With binary-encounter-Bethe (BEB) theory on G0W0 levels//ωB97X-D3(BJ), we obtain for gaseous AlMe(NMe3) (name: methyl(trimethylamine)aluminium) (remark: not checked against measurements) an electron kinetic energy at the ionisation cross-section peak (E_peak) of 64 eV.

With binary-encounter-Bethe (BEB) theory on G0W0 levels//ωB97X-D3(BJ), we obtain for gaseous SnMe(OH)3 (name: trihydroxo(methyl)tin) (remark: not checked against measurements) an electron kinetic energy at the ionisation cross-section peak (E_peak) of 82 eV.

With binary-encounter-Bethe (BEB) theory on G0W0 levels//ωB97X-D3(BJ), we obtain for gaseous SnMe3(CH2SiMe3) (name: trimethyl(trimethylsilylmethyl)tin) (remark: not checked against measurements) an electron kinetic energy at the ionisation cross-section peak (E_peak) of 66 eV.

With binary-encounter-Bethe (BEB) theory on Hartree-Fock orbitals with an ωB97M-V threshold, we obtain for gaseous SbH(NEtMe)2 (name: bis(ethylmethylamido)hydridoantimony) (remark: not checked against measurements) an electron kinetic energy at the ionisation cross-section peak (E_peak) of 72 eV.